Computed values

Calculations on an O atom (bonded to 2 Ga and 1 Zn; 2.62 Å from the defect) at an O vacancy holding one H (charge -1; as H on metal; the missing O was bonded to 1 Ga and 2 Zn; nearest metals Zn at 1.6 Å, Ga at 1.7 Å, Zn at 2.1 Å, Zn at 2.8 Å and Zn at 3.7 Å) in low-density a-InGaZnO4 model with ρ = 5.24 g·cm⁻³ with LAK on r2SCAN geometries (remark: such values missed their lab check; a learned potential made the glass; it may ionize in a larger cell; metals trap two of the electrons, and in HSE06 such forms are almost never as stable as charge +1; the sign means little, as η is near 1) yield a NQCC C_Q for ¹⁷O of -4.88 MHz.